DFT results

r²SCAN+rVV10 run on monoclinic GeSb2Se5 (P2_1/m, #11), spin-paired calculation finished: formation enthalpy = -0.28 eV atom⁻¹
r²SCAN+rVV10 run on GeV2Se5 (P21/m) finished: formation enthalpy = -0.74 eV atom⁻¹